Calculated properties

At the HSE06 level, nitrogen incorporated on the carbon sublattice neighboring a silicon vacancy (N_C–V_Si) in 3C-SiC (3C polytype, charge -1, spin 1, about C3v symmetry, nucleus: C with 4 Si at 1.87 to 1.91 Å, 2.97 Å from the atom with the most spin, mean of 3 alike) shows a smallest-magnitude principal value of the ¹³C hyperfine tensor of 4.04 MHz, an intermediate-magnitude principal value of the ¹³C hyperfine tensor of 4.10 MHz, a ¹³C hyperfine principal value Azz (largest in magnitude) of 8.19 MHz and a core polarisation term of the ¹³C isotropic HFCC of -1.28 MHz.